Computed values

In experiments on Si3N4 (amorphous), the electron affinity is 2 eV. According to r2SCAN+D4, the (0001) surface plane of beta-silicon nitride in P63/m (7.3 Å film) has a CBM depth below vacuum of 3.78 eV.